Simulation summary

Bi₂CaO₆ (P-31m, #162), (11-20) surface, 5.5 Å film by DFT-LDA → IP 7.45 eV
Fe₃Si₄ (C2/m, #12), (010) surface, 3.6 Å film by LDA+SOC → theoretical band gap 0.00 eV
zinc-blende BP (F-43m), Cr substituting for B, 1 in 27 by DFT (PBEsol) → total magnetization of the cell 1 μB, maximum site-projected spin moment 0.930 μB
GaGe₂Sb (I-42d, #122), neutral Liᵢ, 32-atom cell by DFT (PBEsol) → DOS within ~0.4 eV of EF 0.203 states/eV per atom
Nb₂Ba₃S₇ (I4/mmm, #139), neutral Sᵢ, 24-atom cell, from the pure elements by HSE06 hybrid DFT (remark: doubtful: it includes the strain energy of another functional's geometry) → formation energy 0.70 eV
AlAu₅ (P-62m, #189), (10-10) surface, 4.3 Å film by HSE12s (remark: doubtful: it includes the strain energy of another functional's geometry) → E_surf 0.95 J/m2
IrBa₈O₂ (P-1, #2), neutral Oᵢ, 33-atom cell by DFT (PBEsol) (remark: doubtful: the average over energy may be far from the value at the Fermi level itself, and can even change the other way) → DOS within ~0.4 eV of EF 0.843 states/eV per atom
PbGa₅PdRu₅ (C2, #5), close pair by r²SCAN+SOC (remark: doubtful: it includes the strain energy of another functional's geometry) → pair association energy (negative favors association) -0.059 eV
K₂S₂O₅ (P2₁/m, #11), H_{O} (site 1 of 3), 1 in 20 by HSE06 hybrid DFT → lattice parameter a 7.222 Å, unit cell dimension b 6.223 Å, cell length c 7.528 Å, average distance from the dopant site to its nearest neighbor 1.384 Å, relative change in volume per atom 2.624 %
NaGeCl₃ (R3c, #161), neutral v_{Ge}, 30-atom cell by HSE06 hybrid DFT → theoretical HOMO-LUMO energy gap ΔEHL 2.503 eV
PbInClI₂ (Cmcm, #63), sheet, 3 layers by DFT-LDA → average electron effective mass 0.43 m_0
Li₂RbF₃ (I4/mmm, #139), (100) surface, 7.7 Å film by HSE06 hybrid DFT → theoretical band gap 7.49 eV
Ag₅NiIr (Cm, #8) by HISS → volume 15.9 Å3/atom
CaBaO₂ (Pnma, #62), Sc_{Ba}, 1 in 8 by BLYP → theoretical widest gap in the density of states around EF 2.818 eV, theoretical HOMO-LUMO energy gap ΔEHL 0.000 eV
GaPd₁₄Mn (P4/mmm, #123), neutral v_{Pd} (site 4 of 5), 32-atom cell, from the pure elements by SevenNet-l3i5 (machine-learned potential) → formation energy 0.98 eV
CoScH₃ (Cmcm, #63), (100) surface, 3.4 Å film by HSE06 hybrid DFT → net magnetization 0.20 μB per atom
ZnSr₂PAs (Cmc2₁, #36), (100) surface, 6.3 Å film by optB88-vdW → electron affinity (EA) 3.59 eV
AuBa₂Sb (P4/mmm, #123) by HISS → DOS within ~0.4 eV of EF 0.266 states/eV per atom, shear modulus (VRH average) 19.10 GPa, Hill-averaged Young's modulus 48.10 GPa, C11 56.71 GPa, C12 20.92 GPa, C13 20.51 GPa
Sn₃AuBa (I4mm, #107), (100) surface, 7.5 Å film by DFT-LDA (remark: doubtful) → DOS within ~0.2 eV of EF 0.540 states/eV per atom
Ba5Ag (P4/mmm) by r2SCAN meta-GGA → volume 54.7 Å3/atom
FeYGe (I4/mmm, #139) by SevenNet-l3i5 (machine-learned potential) (remark: without LO-TO splitting) → highest phonon wavenumber at q = 0 (without LO–TO splitting) 280 cm⁻¹
AlRbS₂ (C2/c, #15) by DFT (PBEsol) → volume 27.7 Å3/atom
CoCaS₂O₈ (C2/m, #12) by r2SCAN meta-GGA → maximum site-projected spin moment 2.655 μB
GaInLa₂ (Fm-3m, #225), (110) surface, 8.1 Å film by HSE06 hybrid DFT → theoretical band gap 0.00 eV
In₅Zr₄Sc (P4/mmm, #123), (110) surface, 8.8 Å film by r2SCAN meta-GGA → workfunction 3.87 eV
AlAuTi (P-6m2, #187) by DFT (PBEsol) → volume 16.2 Å3/atom
InAlPSb (P3m1), (11-20) surface, 6.3 Å film by mBEEF → electron affinity (EA) 4.53 eV
Bi4Ge3O12 (I-43d), Pd substituting for Ge, 1 in 6 by DFT (PBEsol) → substitutional energy 6.36 eV
NbZr₄CN₄ (R-3m, #166) by AM05 → DOS within ~0.4 eV of EF 0.327 states/eV per atom
Al₂GaPAs₂ (Immm, #71) by r²SCAN+D3(BJ) → DOS within ~0.2 eV of EF 0.378 states/eV per atom
CrTlF₆ (R-3, #148), neutral v_{F}, 32-atom cell, from the pure elements by DFT (PBEsol) → formation energy 3.00 eV
AgKCsSb (Ama2, #40), neutral v_{K}, 32-atom cell, from the pure elements by MS0 (remark: doubtful: it includes the strain energy of another functional's geometry) → formation energy 1.43 eV